DFT results

Rh8Sn (I4/mmm) by optPBE-vdW (remark: doubtful: it includes the strain energy of another functional's geometry) → formation energy from the elements -0.04 eV atom⁻¹
AlTa₆W₅ (C2/m) by DFT-HSE06 → DOS within ~0.4 eV of EF 0.568 states/eV per atom
CaGe2P2 (R-3m), sheet, 1 layer by r2SCAN+rVV10 → mean nearest-neighbour distance 2.555 Å, thickness t measured between outermost atomic centres 6.309 Å, lattice parameter a 3.714 Å
Ge₅SiSn₆ (P3m1), Ga incorporated on the Ge sublattice (site 2 of 5), 1/15 substitution by optB86b-vdW (remark: doubtful: it includes the strain energy of another functional's geometry) → substitution energy -0.38 eV